Formula & Space group & System & Method & Result \\
\hline
CuSbSe$_{2}$ (copper antimony diselenide) & #62 & - & r2SCAN & conduction-band effective mass 0.19 m_0 \\
B2 LuAu & Pm-3m & - & r2SCAN & ΔE$_{f}$ -0.92 eV per atom \\
La$_{3}$Th & #221 & - & PBEsol with the coupling to phonons & Sommerfeld constant γ 60.92 mJ/(mol K²) \\
MgSb & P63/mmc & - & r2SCAN & width of the hyperbolic energy window 0.00 eV; metric chroma (C*) 26; CIELAB L* 71; a* 24; b* value 10; lowest principal plasma energy 5.09 eV \\
SrCuP & #194 & element: Cu & r2SCAN, with a core hole & average Cu 2p3/2 binding energy (core-hole method) 933.56 eV; largest Cu 2p3/2 core-level shift between any two sites 0.00 eV \\
Cs$_{2}$SnGeBr$_{6}$ & #11 & - & r2SCAN+rVV10 & volume 37.5 Å^3/atom \\
Rb$_{2}$KSc(BO$_{3}$)$_{2}$ & #164 & - & HSE06 & ε$_{s}$ 8.6 \\
K$_{2}$SnCl$_{2}$F$_{4}$ & #139 & - & r2SCAN & net magnetization 0.00 μ_B/atom \\